Crystal, Space group, System, Theory, Remark, Result
ordered Hf0.5Zr0.5O2, Pc, "vacancy on the O sublattice neighboring Si at the Hf position, polar orthorhombic phase, Hf and Zr in alternate (001) planes, charge +1, spin 1/2, on the O site with 2 Hf and 2 Zr at a mean 2.19 Å, about C1 symmetry", hybrid DFT (HSE06), this charge is never the stable one, sum of Hf atomic spin populations 0.29 electrons; sum of O atomic spin populations 0.30 electrons; sum of Si atomic spin populations 0.00 electrons; sum of Zr atomic spin populations 0.41 electrons
monoclinic HfO2, P21/c, "Pd on Hf's site, charge +1, spin 1/2, about C1 symmetry", PBEsol on HSE06 geometries, -, sum of Hf atomic spin populations -0.03 electrons; sum of O atomic spin populations 0.89 electrons; sum of Pd atomic spin populations 0.14 electrons